Pd6TaY (P4/mmm) by r²SCAN → wavelength (dip in reflectance) 410 nm, reflectance (dip in reflectance) 54 %
Sn2Rh2Ba (P4/nmm) by r²SCAN → wavelength (dip in reflectance) 660 nm, reflectance (dip in reflectance) 52 %